When rhombohedral La2Ru3Co in R-3m, No. 166 is calculated with WC, the near-Fermi-level density of states (DOS, window half-width ≈ 0.4 eV) is 1.353 states/eV per atom, the spin polarization P close to the Fermi level is -24.79 % and the largest single-site spin moment (m_max) is 0.862 μB.
When a substitutional nitrogen impurity at the carbon site in cubic Cr23C6 in Fm-3m, No. 225 (1 in every 6 substituted) is calculated with DFT (r2SCAN), the near-Fermi-level density of states (DOS, window half-width ≈ 0.4 eV) is 0.796 states/eV per atom.